Simulation summary

Formula & System & Method & Remark & Molecular E_ads, negative for exothermic adsorption [eV] \\
\hline
bare Ru(0001) slab & octylphosphonic acid adsorbed, 1.57 nm² cell & optB88-vdW//r2SCAN+rVV10 & not checked against measurements; crowded by its periodic images & -2.06 \\
amorphous SiO₂ surface with an OH density of 4.1 nm⁻² & Mo(CO)6 adsorbed on a full inhibitor layer of 1,2,4-triazole (bound by triazole + OH* → C2H2N3* + H2O; 3.4 per nm²), less one molecule per cell,, 1.45 nm² cell & ωB97M-V//r2SCAN+rVV10 & not checked against measurements; one patch of a glass that a learned potential made; the slab has a lower form & -0.75 \\
bare W(110) slab & tetrakis(dimethylamido)hafnium adsorbed on a full inhibitor layer of isopropanol (bound by iPrOH → C3H7O* + ½ H2; 4.0 per nm²), 1.48 nm² cell & optB88-vdW//r2SCAN+rVV10 & not checked against measurements & -0.89 \\
a-Si₃N₄ slab terminated by NH₂ (4.3 nm⁻²) and NH (4.3 nm⁻²) & tetrakis(dimethylamido)hafnium adsorbed on a full inhibitor layer of butyltrihydroxysilane (bound by Si(nBu)(OH)3 + NH2* → SiC4H11O3* + NH3; 3.4 per nm²), less one molecule per cell,, 1.16 nm² cell & HSE06-D3(BJ)//r2SCAN+rVV10 & not checked against measurements; one patch of a glass that a learned potential made; the reference layer relaxed to a lower form; the slab has a lower form & -1.27 \\
amorphous Al₂O₃ surface with an OH density of 7.2 nm⁻² & (tert-butyl)(dimethylamino)dimethylsilane adsorbed, 1.11 nm² cell & r2SCAN+rVV10 & not checked against measurements; one patch of a glass that a learned potential made; the slab has a lower form & -1.08 \\
bare TiN(100) slab & (1-ethyl-1,4-cyclohexadiene)(ethylbenzene)ruthenium adsorbed on a full inhibitor layer of aniline (bound by aniline → C6H6N* + ½ H2; 4.5 per nm²), less one molecule per cell,, 1.78 nm² cell & r2SCAN+rVV10 & not checked against measurements; its electronic state is in doubt & -0.86 \\
bare Cu(111) slab & TaCl5 adsorbed on a full inhibitor layer of butanethiol (bound by BuSH → C4H9S* + ½ H2; 6.1 per nm²), less one molecule per cell,, 1.48 nm² cell & rev-vdW-DF2//r2SCAN+rVV10 & not checked against measurements & -0.64 \\